Computed values

compound & symmetry & case & method & remark & result & experiment \\
\hline
TaVGe & I4/mmm & - & HSE06 & doubtful: it includes the strain energy of another functional's geometry & E$_{form}$ -0.51 eV/atom & - \\
Y$_{2}$Ru$_{2}$Ga & Immm & - & r²SCAN & without LO-TO splitting & highest-frequency Γ mode without LO–TO splitting 211 cm-1 & - \\
Ga$_{2}$BP$_{3}$ & I$\bar{4}$m2 & on the lattice of Al2BP3 & AM05 & - & computed direct band gap 0.679 eV & - \\
Ag$_{3}$RbS$_{2}$ & P$\bar{4}$m2 & at 0.5 GPa & r²SCAN & without LO-TO splitting & highest-frequency Γ mode without LO–TO splitting 243 cm-1 & - \\
W3Ru & Fm-3m & on the lattice of Nb3Ru & GGA-PBEsol & - & mean density of states in a window of roughly ±0.2 eV centred on E$_{F}$ 1.169 states/eV per atom; mean Fermi velocity ⟨v$_{F}$⟩ 3.672 10⁵ m/s & - \\
tungsten trifluoride & C2/m & - & r²SCAN+rVV10 & - & cell length a 4.537 Å; lattice constant b 7.856 Å; unit cell dimension c 5.416 Å; crystallographic density D$_{x}$ 8.636 g cm⁻³; average nearest-neighbor distance 2.053 Å; conventional unit cell angle β 106.3 ° & - \\
MgInZr$_{8}$Cu$_{2}$ & I4/mmm & - & HSE06 & - & volume per atom 21.1 Å³/atom & - \\
Si$_{2}$Ge$_{3}$C & Imm2 & +1.5% shear strain between [010] and [100] & r²SCAN & - & mean density of states in a window of roughly ±0.2 eV centred on E$_{F}$ 0.025 states/eV per atom; E$_{strained}$ − E$_{unstrained}$ 0.722 meV/atom; τ 0.863 GPa & - \\
IrPdCuGa & F$\bar{4}$3m & - & HSE06 & - & mean density of states in a window of roughly ±0.2 eV centred on E$_{F}$ 0.246 states/eV per atom; mean Fermi velocity ⟨v$_{F}$⟩ 7.755 10⁵ m/s; Hill shear modulus 75.95 GPa; VRH-averaged elastic modulus E 203.0 GPa; elastic constant C$_{11}$ 268.7 GPa; elastic constant C$_{12}$ 176.2 GPa & - \\
CsCl-type RhIn & - & - & PET-OMAD-S (machine-learned potential) & - & B$_{0}$ 157 GPa & - \\
beryllium oxide & I4/m & - & GGA-PBEsol & - & computed E$_{gap}$ 6.55 eV & BeO (P63mc): band gap 10.6 eV \\
NaIF$_{2}$ & P6$_{3}$/mmc & - & HSE06 & - & volume per atom 21.4 Å³/atom & - \\
Na$_{2}$SnTeO$_{6}$ & R3 & +1% uniaxial strain along [0001] & GGA-PBEsol & - & ε(0) 8.2 & - \\
ordered BeHgSe$_{1.5}$Te$_{0.5}$ & R3m & - & r²SCAN & without LO-TO splitting & highest-frequency Γ mode without LO–TO splitting 555 cm-1 & - \\
YAgGa$_{2}$Al & F222 & - & HSE12 & - & volume per atom 19.1 Å³/atom & - \\
ordered In$_{0.625}$Al$_{0.375}$P & Cm & - & GGA-PBEsol & without LO-TO splitting & highest-frequency Γ mode without LO–TO splitting 429 cm-1 & - \\
CaGe4O9 & C2 & - & HSE06 & - & volume per atom 12.2 Å³/atom & - \\
RbScHgBr$_{6}$ & P312 & - & GGA-PBEsol & without LO-TO splitting & highest-frequency Γ mode without LO–TO splitting 244 cm-1 & - \\
TcPd$_{2}$PtO$_{6}$ & Cmmm & - & OFR2 & - & volume per atom 11.1 Å³/atom & - \\
Au$_{3}$Ag & Cmmm & - & r²SCAN & - & E$_{form}$ -0.05 eV/atom & - \\
Cs2Nb2TeSSe4 & P1 & - & PET-MAD-S 1.6 (machine-learned potential) & without LO-TO splitting & highest-frequency Γ mode without LO–TO splitting 396 cm-1 & - \\
Ba$_{3}$P$_{2}$Se$_{8}$ & R$\bar{3}$m & - & GGA-PBEsol & - & E$_{form}$ -1.04 eV/atom & - \\
PbCd$_{5}$S$_{6}$ & R3 & on the lattice of PbCd5Se6 & GGA-PBEsol & without LO-TO splitting & highest-frequency Γ mode without LO–TO splitting 251 cm-1 & - \\
Ba$_{2}$SeS$_{2}$ & C2/m & - & rVV10 & - & computed E$_{gap}$ 1.49 eV & - \\